First-principles data

NF3·3HF in No. 148, element: N, hole: whole
functional: r2SCAN, with a whole hole
position of the first maximum in the first derivative of the full-core-hole N K-edge XAS spectrum: 405.6 eV
photon energy of the first N K-edge NEXAFS peak (FCH): 405.9 eV
N K-edge XANES first-peak cross section (full core hole): 27.408 Mb
N K-edge XAS energy at maximum intensity, E_max (FCH): 405.9 eV